Simulation summary

We ran optB88-vdW on In2CrMnO6 (space group P1) and found that its theoretical energy separation between the highest filled and lowest empty states is 0.191 eV.

We ran PET-MAD-S 1.6 (machine-learned potential) on Na$_{4}$LiI$_{5}$ (space group Immm) and found that its lowest optical phonon frequency at Γ (imaginary shown as negative) is -75.51 cm-1.

When the (100) surface of Cs$_{2}$Te$_{3}$ (space group Immm) (8.8-Å-thick slab) is calculated with HSEsol, the theoretical minimum direct band gap is 1.290 eV.

We ran GAM on the (100) surface of CuGaAl (space group P4/nmm) (10.2 Å film) (remark: doubtful) and found that its WF is 4.3 eV.

We ran vdW-DF2 on K replacing Sr (11-fold site) in Sr$_{6}$PtBi$_{2}$ (space group P-62m) (1/18 substitution) (remark: doubtful: it includes the strain energy of another functional's geometry) and found that its energy of substitution is 0.2 eV.

We ran PET-OMAD-S (machine-learned potential) on CdZnPb$_{2}$As$_{4}$ (space group I-4) and found that its C$_{44}$ is 26.76 GPa, its largest normal-mode wavenumber at the simulation cell's Brillouin-zone center is 222.9 cm-1, its Poisson's ratio (Voigt–Reuss–Hill average) is 0.315, its polycrystalline P-wave velocity is 3.358 km s⁻¹, its polycrystalline transverse sound velocity is 1.746 km s⁻¹ and its Θ$_{D}$ (elastic) is 192.0 K.

When a neutral P vacancy (site 2 of 3) in Ga$_{2}$Al$_{2}$NP$_{3}$ (space group P1) (32-atom simulation cell) is calculated with DD-r2SCANH (remark: doubtful: a hybrid seldom loses a moment, so this one has probably kept a false state from its start), the theoretical largest spacing between adjacent energy levels near the Fermi level is 1.221 eV, the theoretical energy separation between the highest filled and lowest empty states is 0.000 eV, the total magnetic moment per cell is 0.000 μ_B and the largest on-site spin moment is 0.000 μ_B.

We ran PET-OMat-S+D3(BJ) (machine-learned potential) on MgZnSe$_{2}$ (space group Pm) and found that its V/N is 24 Å³ per atom.